crystal, case, method, remark, result
bare TiN(100), "reaction RuO4 → RuO3* + O* at a full inhibitor layer of butanethiol (bound by BuSH → C4H9S* + ½ H2; 5.6 per nm²), less one molecule per cell,, 1.78 nm² cell", r2SCAN+rVV10, "its electronic state is in doubt; the inhibitors move aside, over an unknown barrier; the reference layer relaxed to a lower form", QTAIM charge of the reacting Ti atom at the transition state 2.05 e; QTAIM charge of the reacting Ru atom at the transition state 1.59 e; QTAIM charge of the reacting O atom at the transition state -0.97 e
(110) face of rutile TiO2 without adsorbates, "etch step Cl2(g) → Cl (on 1 O) + Cl (on 1 Ti) (Cl2 breaking its Cl-Cl bond), cell area 1.15 nm²", r2SCAN+rVV10, sensitive to the slab's thickness, Bader atomic charge of the reacting titanium atom in the transition-state structure 2.32 e; Bader atomic charge of the reacting oxygen atom in the transition-state structure -0.97 e